First-principles data

formula & space group & theory & result \\
\hline
LaMg$_2$Al & Cmcm, No. 63 & DFT-r2SCAN & interband ε2 (0.5 eV) 36; interband ε2 (0.75 eV) 40; interband ε2 (1 eV) 37; interband ε2 (1.25 eV) 44; interband ε2 (1.5 eV) 40; interband ε2 (2 eV) 26 \\
SrBi$_2$ & P2$_1$/m, No. 11 & r2SCAN+rVV10 & interband ε2 (0.5 eV) 35; interband ε2 (0.75 eV) 30; interband ε2 (1 eV) 27; interband ε2 (1.25 eV) 30; interband ε2 (1.5 eV) 29; interband ε2 (2 eV) 21 \\
Ti$_4$AuSnC$_2$ & P-6m2, No. 187 & DFT-r2SCAN & interband ε2 (3 eV) 17; interband ε2 (5 eV) 12 \\
Cr$_3$Co$_5$ & Cmmm, No. 65 & DFT-r2SCAN & interband ε2 (0.5 eV) 72; interband ε2 (0.75 eV) 58; interband ε2 (1 eV) 47; interband ε2 (1.25 eV) 44; interband ε2 (1.5 eV) 40; interband ε2 (2 eV) 32 \\
ScPd4Zn3 & R-3m & DFT-r2SCAN & interband ε2 (3 eV) 11; interband ε2 (5 eV) 6.5 \\
Fe$_5$Rh$_3$ & Cmmm, No. 65 & DFT-r2SCAN & interband ε2 (0.5 eV) 39; interband ε2 (0.75 eV) 58; interband ε2 (1 eV) 40; interband ε2 (1.25 eV) 29; interband ε2 (1.5 eV) 25; interband ε2 (2 eV) 24 \\
MgIn$_3$Sn$_4$ & P4/mmm, No. 123 & DFT-r2SCAN & interband ε2 (0.5 eV) 174; interband ε2 (0.75 eV) 81; interband ε2 (1 eV) 49; interband ε2 (1.25 eV) 40; interband ε2 (1.5 eV) 38; interband ε2 (2 eV) 22 \\
Ag4AuBi & Pmma & DFT-r2SCAN & interband ε2 (0.5 eV) 81; interband ε2 (0.75 eV) 62; interband ε2 (1 eV) 46; interband ε2 (1.25 eV) 41; interband ε2 (1.5 eV) 34; interband ε2 (2 eV) 20 \\